{"compound": "H2(ad) on a Mo(321) slab preloaded with 2.4 acac ligands per nm²", "system": "1.67 nm² cell, acac: acetylacetonate", "method": "rev-vdW-DF2", "remark": "it may split as it lands", "d(H_ads–Mo_surf), shortest [Å]": 1.91, "d(H–H) in the adsorbate [Å]": 0.87}